Computed values

3C-SiC (F-43m, No. 216), Cl<sub>C</sub> center, q = +3, no scattering by free electrons or holes
functional: HSE06 (partly with r2SCAN force constants) + T-matrix and Boltzmann transport
remark: the same calculation in r2SCAN missed its lab check on dopants that give free carriers; the defect's scattering is probably a little low; may not be converged in the phonon mesh; from a small supercell, whose images affect the defect strongly
lattice thermal conductivity at 300 K (1e17 defects/cm³): 540 W/(m K)
lattice thermal conductivity at 300 K (1e18 defects/cm³): 527 W/(m K)
lattice thermal conductivity at 300 K (1e19 defects/cm³): 446 W/(m K)
lattice thermal conductivity at 300 K (1e20 defects/cm³): 265 W/(m K)
lattice thermal conductivity at 300 K (1e21 defects/cm³): 124 W/(m K)

scission of surface-bound CCCC into surface-bound CCC and a carbon adatom on the Ni/Si termination of NiSi(111)
functional: r2SCAN+rVV10//rev-vdW-DF2
remark: not checked against measurements; the surface itself rearranges
reaction energy (each species adsorbed separately): -0.32 eV

gas-phase dissociation Ir(NMe2)3 → Ir(NMe2)2 + NMe2
functional: ωB97M-V//ωB97X-D3(BJ)
remark: not checked against measurements
bond dissociation energy at 0 K: 2.89 eV

bare Ru(0001), reaction [C3H9OSi]* + Hf(NMe2)4 → NMe2* + [C3H9OSi]Hf(NMe2)3* (Hf(NMe2)4 = tetrakis(dimethylamido)hafnium) at a full inhibitor layer of methoxytrimethylsilane (bound by SiMe3(OMe) → SiC4H11O* + ½ H2; 2.5 per nm²), 1.57 nm² cell
functional: optB88-vdW//r2SCAN+rVV10
remark: not checked against measurements
reaction energy (from the separated reactants to the adsorbed products): 0.22 eV